Calculated properties

formula	symmetry	system	functional	remark	result	experiment
ZrTa4C5	I4/mmm	-	DFT (PBEsol)	-	electronic density of states near the Fermi level (within about 0.2 eV) 0.302 states/eV per atom; arithmetic mean of the Voigt and Reuss shear moduli 223.1 GPa; Young's modulus E in the Hill approximation 543.3 GPa; single-crystal elastic constant C11 600.0 GPa; single-crystal elastic constant C12 234.3 GPa; single-crystal elastic constant C13 123.4 GPa	ZrTa4C5 (Fm-3m): shear modulus = 178 GPa (298 K, about 91% dense), Young's modulus = 406.4 GPa (298 K, about 91% dense)
MgScNi (001) surface	Cmcm	slab thickness = 5.7 Å	HSEsol	-	electronic density of states near the Fermi level (within about 0.2 eV) 0.609 states/eV per atom	-
Pd$_5$Te	Cmmm	-	HSE06 hybrid DFT	-	electronic density of states near the Fermi level (within about 0.2 eV) 0.456 states/eV per atom	-
SrMgAuAg	R3m	-	HSE06 hybrid DFT	-	electronic density of states near the Fermi level (within about 0.2 eV) 0.389 states/eV per atom; ⟨v$_F$⟩ 8.832 10⁵ m/s	-
Ni$_3$Fe (100) surface	P4/nmm	slab thickness = 3.7 Å	HSE06 hybrid DFT	-	electronic density of states near the Fermi level (within about 0.2 eV) 0.317 states/eV per atom; spin polarisation near the Fermi level -32.49 %; largest local spin magnetic moment μ$_{spin}$ 3.235 μB	-
V$_3$Ru$_4$Ni (100) surface	I4/mmm	slab thickness = 4.2 Å	HSE06 hybrid DFT	-	electronic density of states near the Fermi level (within about 0.2 eV) 0.963 states/eV per atom	-
ZrPdIn$_2$ (001) surface	Cmcm	slab thickness = 13.9 Å	HISS	-	electronic density of states near the Fermi level (within about 0.2 eV) 0.381 states/eV per atom	-
V$_7$Pt	I4/mmm	-	r2SCAN meta-GGA	-	electronic density of states near the Fermi level (within about 0.2 eV) 0.702 states/eV per atom	-
Fe$_3$Al$_2$ (010) surface	Fdd2	slab thickness = 6.1 Å	HISS	doubtful: the cells may differ in a second way, such as a distortion that only some of them made, so their differences needn't come from the stated change	electronic density of states near the Fermi level (within about 0.2 eV) 0.257 states/eV per atom; spin polarisation near the Fermi level 5.65 %; largest local spin magnetic moment μ$_{spin}$ 3.050 μB	-
Bi5Se8	F-43m	(001) surface, 11.9 Å film	HISS	-	electronic density of states near the Fermi level (within about 0.2 eV) 0.345 states/eV per atom	-
Mo2CoB2	Immm	(100) surface, 11.0 Å film	DFT-LDA	-	electronic density of states near the Fermi level (within about 0.2 eV) 0.714 states/eV per atom	-
C14 HfFe2	P63/mmc	(10-10) surface, 12.6 Å film	r2SCAN meta-GGA	-	electronic density of states near the Fermi level (within about 0.2 eV) 0.612 states/eV per atom; spin polarisation near the Fermi level -18.93 %; largest local spin magnetic moment μ$_{spin}$ 2.978 μB	-
ScHfSn (100) surface	P4/nmm	slab thickness = 12.5 Å	HSE06 hybrid DFT	-	electronic density of states near the Fermi level (within about 0.2 eV) 0.663 states/eV per atom	-
Cs$_2$RbNbOF$_5$ (100) surface	I4mm	slab thickness = 13.3 Å	r2SCAN meta-GGA	doubtful: the average over energy may be far from the value at the Fermi level itself, and can even change the other way	electronic density of states near the Fermi level (within about 0.2 eV) 0.611 states/eV per atom	-
NiHfAs$_2$	-	(100) film, slab thickness of about 10 Å, indexed in the ordered cell, As atoms nearest the surface replaced with Sb	HSEsol	-	electronic density of states near the Fermi level (within about 0.2 eV) 0.422 states/eV per atom	-
SrMgAgZn (11$\bar{2}$0) surface	R3m	slab thickness = 7.0 Å	r2SCAN meta-GGA	-	electronic density of states near the Fermi level (within about 0.2 eV) 0.511 states/eV per atom	-
NbCoTe$_2$	Cmce	sheet, layer number N = 1	DFT (PBEsol)	-	electronic density of states near the Fermi level (within about 0.2 eV) 0.782 states/eV per atom	-
MgScZr2	Pmm2	(110) surface, 7.7 Å film	HSE06 hybrid DFT	-	electronic density of states near the Fermi level (within about 0.2 eV) 1.045 states/eV per atom	-
Ca$_3$IrIn$_3$Ge$_2$	P$\bar{6}$2m	-	r2SCAN meta-GGA	-	electronic density of states near the Fermi level (within about 0.2 eV) 0.603 states/eV per atom	-
YNi$_2$Cu	R$\bar{3}$m	-	SOGGA	-	electronic density of states near the Fermi level (within about 0.2 eV) 0.545 states/eV per atom; ⟨v$_F$⟩ 4.381 10⁵ m/s	-
Pt$_4$Ni$_4$Ga	-	(100) film, slab thickness of about 8 Å, indexed in the ordered cell, Ni atoms nearest the surface replaced with Co	r2SCAN meta-GGA	-	electronic density of states near the Fermi level (within about 0.2 eV) 0.936 states/eV per atom; spin polarisation near the Fermi level -59.99 %; largest local spin magnetic moment μ$_{spin}$ 2.044 μB	-
Zr$_3$VS$_8$	R$\bar{3}$m	sheet, 2L	r²SCAN+rVV10	-	electronic density of states near the Fermi level (within about 0.2 eV) 0.283 states/eV per atom; spin polarisation near the Fermi level 98.99 %; largest local spin magnetic moment μ$_{spin}$ 1.153 μB	-
YHf$_2$Zr$_3$N$_6$ (100) surface	C2/m	slab thickness = 6.9 Å	HISS	-	electronic density of states near the Fermi level (within about 0.2 eV) 0.192 states/eV per atom	-
9R copper (10$\bar{1}$1) surface	-	slab thickness = 10.8 Å	DFT (PBEsol)	-	electronic density of states near the Fermi level (within about 0.2 eV) 0.302 states/eV per atom	-